Computed values

MS1 predicts that Cs2Rb2KNaAs2 (P3m1) (remark: doubtful: it includes the strain energy of another functional's geometry) has a formation energy per atom of -0.32 eV per atom.

PET-OMat-S (machine-learned potential) gives Pt5B2 (C2/c) a formation energy per atom of -0.21 eV per atom.

r2SCAN+SOC predicts that MoPAs (C2/m) (remark: doubtful: it includes the strain energy of another functional's geometry) has a formation energy per atom of -0.40 eV per atom.

r2SCAN gives CdMgZnS3 (Pm) (remark: doubtful: it includes the strain energy of another functional's geometry) a formation energy per atom of -1.14 eV per atom.

r2SCAN+SOC gives VW7Mo4Pd4 (I4mm) (remark: doubtful: it includes the strain energy of another functional's geometry) a formation energy per atom of 0.06 eV per atom.

r2SCAN+SOC predicts that MoRh (P4/mmm) has a formation energy per atom of -0.19 eV per atom.

r2SCAN gives V5RhPt4 (P4/mmm) a formation energy per atom of -0.57 eV per atom.

PBEsol gives Hf5Ru4In (P4/mmm) a formation energy per atom of -0.62 eV per atom.

MACE-MPA-0 (machine-learned potential) gives Ga2Al8P4Sb5As (C2) a formation energy per atom of -0.30 eV per atom.

r2SCAN+SOC predicts that MgZr2In (I4/mmm) (remark: doubtful: it includes the strain energy of another functional's geometry) has a formation energy per atom of -0.24 eV per atom.

PET-OMat-S (machine-learned potential) gives NbPt2Pd6 (C2/m) a formation energy per atom of -0.32 eV per atom.

r2SCAN+rVV10 gives NiSe4S2F2 (Cm) (remark: doubtful: it includes the strain energy of another functional's geometry) a formation energy per atom of -0.57 eV per atom.

AM05 predicts that KAlSe2 (C2/c) has a formation energy per atom of -1.10 eV per atom.

r2SCAN gives Ta4OsRu3 (C2) a formation energy per atom of -0.27 eV per atom.

HSE06 predicts that CsBF4 (Pnma) has a formation energy per atom of -3.19 eV per atom. Experimentally, CsBF4 (Pnma) has a formation enthalpy of -1887.8 kJ/mol (298 K).

PET-OMat-S (machine-learned potential) predicts that IrCoGe2 (Fm-3m) has a formation energy per atom of -0.01 eV per atom.

PET-OMAD-S+D3(BJ) (machine-learned potential) gives Zn2In2S5 (R3m) a formation energy per atom of -0.70 eV per atom.

HSE06 gives ScSbTe (I4/mmm) (remark: doubtful: it includes the strain energy of another functional's geometry) a formation energy per atom of -0.98 eV per atom.

LDA predicts that CdHgZn2S4 (I-4) has a formation energy per atom of -0.70 eV per atom.

r2SCAN gives Zn2CdHg2Se2Te3 (Cm) a formation energy per atom of -0.46 eV per atom.

HSE06 predicts that LaZr8 (I4/mmm) (remark: doubtful: it includes the strain energy of another functional's geometry) has a formation energy per atom of 0.15 eV per atom.

r2SCAN predicts that Ti3Sn5O16 (C2) has a formation energy per atom of -2.42 eV per atom.

HSE06 predicts that Co4CuSe8 (F-43m) (remark: doubtful: it includes the strain energy of another functional's geometry) has a formation energy per atom of -0.33 eV per atom.

HSE06 predicts that BaAg2BSe4 (I-42m) (remark: doubtful: it includes the strain energy of another functional's geometry) has a formation energy per atom of -0.70 eV per atom.

r2SCAN+rVV10+SOC gives an ultrathin sheet of α-RuI3 (R-3) (layer count 1) (remark: doubtful: it includes the strain energy of another functional's geometry) a formation energy per atom of -0.35 eV per atom.

PBEsol predicts that InGa2Sb3 (C222_1) has a formation energy per atom of 0.01 eV per atom.

MACE-MPA-0 (machine-learned potential) gives MgCd3Zn2Te2Se4 (Cm) a formation energy per atom of -0.67 eV per atom.

PET-OMat-S (machine-learned potential) predicts that AgCu2AlIn3 (Amm2) has a formation energy per atom of 0.09 eV per atom.

r2SCAN gives CaP3 (C2/m) a formation energy per atom of -0.75 eV per atom.

TM predicts that CaGe2P2 (R-3m) (remark: doubtful: it includes the strain energy of another functional's geometry) has a formation energy per atom of -0.46 eV per atom.

HSE06 gives Au3Ag4Sn2 (C2/m) (remark: doubtful: it includes the strain energy of another functional's geometry) a formation energy per atom of -0.05 eV per atom.

r2SCAN gives MgCd2STeSe (C2/c) a formation energy per atom of -0.79 eV per atom.